WMoS2Se2 (P3m1) by GFN1-xTB (tight binding) → direction-averaged hole mass m<sub>h</sub> (harmonic mean) 0.674 m_0